Compound & Symmetry & Case & Functional & Barrier for electrons from CdTe by HSE06 at the most stable face [eV] & Barrier for holes from CdTe by HSE06 at the most stable face [eV] & Limiting barrier from CdTe by HSE06 [eV] \\
\hline
Si5O(AsO4)6 & R-3 & (10-14) surface, against: CdTe & band alignment (HSE06, as a correction to r2SCAN+rVV10) & -0.93 & 5.22 & -0.93 \\
wurtzite MgTe & P63mc & (10-10) surface, against: CdTe & band alignment (HSE06, as a correction to r2SCAN+rVV10) & 1.09 & 0.69 & 0.69 \\
monoclinic SiBAsO₆(100) slab & P2₁ & against: CdTe & band alignment (HSE06, as a correction to r2SCAN+rVV10) & -0.15 & 5.33 & -0.15 \\
monoclinic lithium bismuth titanium oxide (LiBiTiO₄) & P2/c & (100) facet, against: CdTe & band alignment (HSE06, as a correction to r2SCAN+rVV10) & 2.49 & -0.49 & -0.49 \\